Task: estimate the r2SCAN result for In7Mg5La [Imm2].
Answer: elastic constant C11 65.9 GPa, elastic constant C12 37.0 GPa, elastic constant C13 29.1 GPa, elastic constant C22 61.3 GPa, elastic constant C23 37.1 GPa and elastic constant C33 96.5 GPa

Task: estimate the r2SCAN result for Sr3Pd4Ge4 [Immm].
Answer: elastic constant C11 135 GPa, elastic constant C12 39.0 GPa, elastic constant C13 74.7 GPa, elastic constant C22 102 GPa, elastic constant C23 56.8 GPa and elastic constant C33 141 GPa

Task: estimate the r2SCAN result for Ir3Co [P63/mmc].
Answer: ε_2 at 0.5 eV excluding the intraband (Drude) term 92, ε_2 at 0.75 eV excluding the intraband (Drude) term 88, ε_2 at 1 eV excluding the intraband (Drude) term 68, ε_2 at 1.25 eV excluding the intraband (Drude) term 52, ε_2 at 1.5 eV excluding the intraband (Drude) term 45 and ε_2 at 2 eV excluding the intraband (Drude) term 40

Q: What does r2SCAN give for strontium metasilicate (SrSiO3) [R-3c]?
A: The E above hull is 83 meV/atom, the atomisation energy per atom is 6.18 eV/atom and the ρ_calc is 3.68 g/cm3.
As measured, SrSiO3 (monoclinic, C2/c) has a density of 3.65 g/cm³.

Q: What does r2SCAN give for Ru2BiBa3O9 [P-3m1]?
A: The V_zz(Bi) is -1.28 ×10²¹ V/m², the EFG asymmetry parameter η at the Bi site is 0.00, the absolute value of eQV_zz/h at the bismuth nucleus is 13.0 MHz and the position of the highest-frequency peak in the bismuth NQR spectrum is 2.17 MHz.

Q: What does r2SCAN+rVV10 give for BaInN [C2/m]?
A: The ⟨q_Bader⟩(Ba) is 1.29 e, the ⟨q_Bader⟩(In) is -0.59 e and the ⟨q_Bader⟩(N) is -0.70 e.

Task: estimate the r2SCAN+rVV10 result for CeCs2S2Br2 [I4/mmm].
Answer: VBM-referenced center of mass of the occupied S 3p partial DOS -1.66 eV, n(Br 4p) per atom summed over filled states 5.5 and VBM-referenced center of mass of the occupied Br 4p partial DOS -2.61 eV

Q: What does r2SCAN+rVV10 give for PaPo2 [Immm]?
A: The density of states at the Fermi level is 0.51 per eV per atom.

Task: estimate the r2SCAN result for Ca3Cs2F8 [C2/m].
Answer: E above hull 90 meV/atom, atomisation energy per atom 4.89 eV/atom and ρ_calc 3.18 g/cm3

Q: What does r2SCAN give for ZrCoAl [Pnma]?
A: The elastic constant C11 is 202 GPa, the elastic constant C12 is 119 GPa, the elastic constant C13 is 113 GPa, the elastic constant C22 is 199 GPa, the elastic constant C23 is 120 GPa and the elastic constant C33 is 232 GPa.

Q: What does r2SCAN give for Pr6Fe13Au [I4/mcm]?
A: The ⟨q_Bader⟩(Pr) is 1.02 e, the ⟨q_Bader⟩(Fe) is -0.32 e and the ⟨q_Bader⟩(Au) is -2.01 e.

Q: What does HSE06+SOC give for Hg2Ge2AsP3 [C2]?
A: The smallest principal electron effective mass is 0.039 m0, the m_e* (heaviest direction) is 0.056 m0, the density of states effective mass for electrons is 0.045 m0, the N_C (300 K) is 2.4e+17 per cm³, the hole effective mass is 0.21 m0 and the smallest principal hole effective mass is 0.11 m0.

Task: estimate the r2SCAN result for NiSiAsP2 [Cm].
Answer: ⟨q_Bader⟩(Ni) 0.04 e, ⟨q_Bader⟩(Si) 1.28 e, ⟨q_Bader⟩(As) -0.26 e and ⟨q_Bader⟩(P) -0.53 e

Task: estimate the r2SCAN result for In2Pd9Sc [P4/mmm].
Answer: ε_2 at 0.5 eV excluding the intraband (Drude) term 67, ε_2 at 0.75 eV excluding the intraband (Drude) term 45, ε_2 at 1 eV excluding the intraband (Drude) term 30, ε_2 at 1.25 eV excluding the intraband (Drude) term 21, ε_2 at 1.5 eV excluding the intraband (Drude) term 24 and ε_2 at 2 eV excluding the intraband (Drude) term 29

Q: What does r2SCAN+rVV10 give for AcCa2KTe4 [P2/m]?
A: The density of states effective mass for electrons is 0.67 m0, the N_C (300 K) is 1.4e+19 per cm³, the energy offset of the second conduction band from the first is 1.68 eV, the hole effective mass is 0.72 m0, the valence-band density-of-states effective mass is 0.75 m0 and the valence band effective density of states N_v at 300 K is 1.6e+19 per cm³.

Q: What does r2SCAN+rVV10 give for Nb2Rb3S11 [P21/c]?
A: The m*_h,b is 4.1 m0 and the hole effective mass at 3° from the c axis is 9.5 m0.